First-principles data

compound  space group  functional  remark  formation energy from the elements [eV atom⁻¹]
Ba2AgAs  R-3m  LDA  doubtful: it includes the strain energy of another functional's geometry  -0.58
CaMg2Cu2  I4/mmm  LDA  -  -0.07
KCd2InTeSe3  Cm  r²SCAN  -  -0.80
SrPdSn2Si  I4mm  GGA-PBEsol  -  -0.60
RbKS  P42/mmc  r²SCAN  -  -1.23
Mg2Y3Sc  P4/mmm  r²SCAN  -  -0.06
SrRuIrSi2  I-4m2  PET-OMat-S (machine-learned potential)  -  -0.79
Ag2CuAsSe4  I-4  HSE  -  -0.19